Cu6BiSbTe8 in No. 38 was studied in AM05 (remark: doubtful: it includes the strain energy of another functional's geometry), where its energy of mixing from Cu3BiTe4 and Cu3SbTe4 in the I-42m structure equals 0.568 meV/atom.